DFT results

amorphous HfO2 with 6.7 OH per nm², reaction O-H* + InMe3 → O-InMe2* + CH4 (InMe3 = trimethylindium), 1.19 nm² cell
functional: r2SCAN+rVV10
remark: one patch of a glass that a learned potential made
transition-state Bader charge of the reacting H atom: 0.47 e
transition-state Bader charge of the reacting In atom: 1.39 e
transition-state Bader charge of the reacting C atom: -0.43 e

amorphous Al2O3 with 7.2 OH per nm², reaction C2H3O2* + H* → AcOH at a full inhibitor layer of acetic acid (bound by AcOH + OH* → C2H3O2* + H2O; 5.4 per nm²), 1.11 nm² cell
functional: r2SCAN+rVV10
remark: an unconfirmed saddle; one patch of a glass that a learned potential made; the slab has a lower form
transition-state Bader charge of the reacting H atom: 0.67 e

amorphous SiO2 film surface with an areal OH density of 4.1/nm², reaction O-H* + RuO4 → O-RuO3(OH)* at a full inhibitor layer of pivalic acid (bound by tBuCOOH + OH* → C5H9O2* + H2O; 2.8 per nm²), 1.45 nm² cell
functional: r2SCAN+rVV10
remark: one patch of a glass that a learned potential made; the slab has a lower form
transition-state Bader charge of the reacting H atom: 0.65 e
transition-state Bader charge of the reacting Ru atom: 2.43 e

a-Si3N4 with an areal density of 4.3 per nm² for NH2 and 4.3 per nm² for NH, reaction N-H* + MoO2Br2 → N-MoOBr2(OH)*, 1.16 nm² cell
functional: r2SCAN+rVV10
remark: one patch of a glass that a learned potential made; the slab has a lower form
transition-state Bader charge of the reacting H atom: 0.49 e
transition-state Bader charge of the reacting Mo atom: 2.43 e